{"formula": "gaseous GaCl2(OH)", "case": "name: dichloro(hydroxo)gallium", "xc": "CCSD(T)//ωB97X-D3(BJ)", "remark": "not checked against measurements", "IP_vert [eV]": 12.04, "adiabatic IE [eV]": 11.36, "electron affinity at the fixed neutral geometry [eV]": 0.29, "EA_adiab [eV]": 1.46, "anion VDE [eV]": 2.87}